We ran PBE+D3(BJ) on B4N3As (P-6m2) (on the lattice of B4N3P) and found that its lowest optical phonon at the zone centre (negative if imaginary) is -644.9 cm⁻¹.
We ran PET-OMAD-S (machine-learned potential) on CaSr4 (R-3m, #166) and found that its lowest optical phonon at the zone centre (negative if imaginary) is 28.27 cm⁻¹.
We ran PBE on In3SbAs2 (P3m1, #156) and found that its lowest optical phonon at the zone centre (negative if imaginary) is 33.24 cm⁻¹.
We ran PET-OMat-S (machine-learned potential) on Ir3Ru2PtSi3 (Amm2, #38) and found that its lowest optical phonon at the zone centre (negative if imaginary) is 19.16 cm⁻¹.
We ran SevenNet-0 (machine-learned potential) on YLuO3 (P3m1, #156) (on the lattice of LaLuO3) and found that its lowest optical phonon at the zone centre (negative if imaginary) is 90.21 cm⁻¹.
We ran r2SCAN on MoPtSi (F-43m) and found that its lowest optical phonon at the zone centre (negative if imaginary) is 216.2 cm⁻¹.
When BiNiO3 (bismuth nickelate) (R3c, #161) is calculated with MACE-MPA-0 (machine-learned potential) (remark: doubtful: it relaxed to a cell whose proportions differ from the given one's by over 8%), the lowest optical phonon at the zone centre (negative if imaginary) is -298.1 cm⁻¹.
When a two-dimensional structure of Sb2Te3 (antimony(III) telluride) is calculated with PET-MAD-S 1.6 (machine-learned potential), the lowest optical phonon at the zone centre (negative if imaginary) is 46.56 cm⁻¹.
When InS (indium monosulfide) (P6_3/mmc, #194) is calculated with PBE+D3(BJ), the lowest optical phonon at the zone centre (negative if imaginary) is 21.25 cm⁻¹.
We ran bond-order (force field) on Cd2ZnTe3 (I-4m2, #119) (-2% uniaxial strain along [001]) and found that its lowest optical phonon at the zone centre (negative if imaginary) is 60.53 cm⁻¹.
When wurtzite-derived β-copper gallium oxide (-1.5% biaxial strain in the (100) plane) is calculated with PET-OMat-S (machine-learned potential), the lowest optical phonon at the zone centre (negative if imaginary) is 56.73 cm⁻¹.
When Mg2Pd (P6_222, #180) is calculated with EAM (force field) (remark: doubtful: it relaxed to a cell whose proportions differ from the given one's by over 8%), the lowest optical phonon at the zone centre (negative if imaginary) is 17.06 cm⁻¹.
We ran SevenNet-0 (machine-learned potential) on BaAl2HfO6 (I-42m, #121) and found that its lowest optical phonon at the zone centre (negative if imaginary) is -214.0 cm⁻¹.
When Zr2Ni (I4/mcm, #140) (at 4 GPa) is calculated with EAM (force field), the lowest optical phonon at the zone centre (negative if imaginary) is 100.4 cm⁻¹.
We ran PBEsol on WO2 (P42/mnm) (on the lattice of PbO2) and found that its lowest optical phonon at the zone centre (negative if imaginary) is -381.6 cm⁻¹.
We ran MACE-MPA-0 (machine-learned potential) on Nb2ZrTiO8 (Pmm2) and found that its lowest optical phonon at the zone centre (negative if imaginary) is -155.2 cm⁻¹.
When MoVP2 (Imm2, #44) is calculated with MACE-MPA-0 (machine-learned potential), the lowest optical phonon at the zone centre (negative if imaginary) is 167.4 cm⁻¹.
We ran rev-vdW-DF2 on HfTiS4 (P2/m) and found that its lowest optical phonon at the zone centre (negative if imaginary) is -82.19 cm⁻¹.
We ran LDA on YAlN2 (P-6m2, #187) and found that its lowest optical phonon at the zone centre (negative if imaginary) is -352.6 cm⁻¹.
We ran PBE on Ge2ZrTiO6 (Fm-3m, #225) and found that its lowest optical phonon at the zone centre (negative if imaginary) is -249.2 cm⁻¹, its mean electronic relative permittivity is 9.010, its long-wavelength refractive index (mean over directions) is 3.002 and its birefringence (extraordinary less ordinary index) is 0.000.
When Hg5S3Se2 (I-4m2) is calculated with Stillinger-Weber (force field), the lowest optical phonon at the zone centre (negative if imaginary) is 38.98 cm⁻¹.
We ran PBE on WMo3N4 (C2/m, #12) and found that its lowest optical phonon at the zone centre (negative if imaginary) is 55.95 cm⁻¹.
When marcasite iron(II) disulfide (Pnnm, #58) (+2% biaxial strain in the (001) plane, other dimensions held) is calculated with LDA, the lowest optical phonon at the zone centre (negative if imaginary) is 205.9 cm⁻¹.
We ran PBEsol on LiBPbO4 (I-4, #82) (on the lattice of LiBGeO4) and found that its lowest optical phonon at the zone centre (negative if imaginary) is 139.9 cm⁻¹, its mean electronic relative permittivity is 4.545, its long-wavelength refractive index (mean over directions) is 2.132 and its birefringence (extraordinary less ordinary index) is 0.103.
We ran PET-OMAD-S (machine-learned potential) on Hg2MgS2Se (I-4m2, #119) and found that its lowest optical phonon at the zone centre (negative if imaginary) is 20.66 cm⁻¹.
We ran PET-OMAD-S+D3(BJ) (machine-learned potential) on Mo4S3Se4Te (Pm, #6) and found that its lowest optical phonon at the zone centre (negative if imaginary) is 32.78 cm⁻¹.
We ran PBEsol on AuAgZn2 (Fm-3m) (+2.4% biaxial strain in the (001) plane, other dimensions held) and found that its lowest optical phonon at the zone centre (negative if imaginary) is 81.45 cm⁻¹.
We ran PET-OMat-S (machine-learned potential) on In4Al2As3Sb3 (P3m1) and found that its lowest optical phonon at the zone centre (negative if imaginary) is 24.90 cm⁻¹.
When In3O4 (Fd-3m, #227) is calculated with PBE, the lowest optical phonon at the zone centre (negative if imaginary) is 77.03 cm⁻¹.
We ran PET-OMat-S (machine-learned potential) on K6S2HCl (C2, #5) and found that its lowest optical phonon at the zone centre (negative if imaginary) is -56.65 cm⁻¹.
We ran SevenNet-0 (machine-learned potential) on YPt2AlP (P4/nmm) and found that its lowest optical phonon at the zone centre (negative if imaginary) is -30.23 cm⁻¹.
When ZrSn3S8 (R-3m, #166) (+1.6% uniaxial strain along [0001], other dimensions held) is calculated with PBE, the lowest optical phonon at the zone centre (negative if imaginary) is -32.04 cm⁻¹.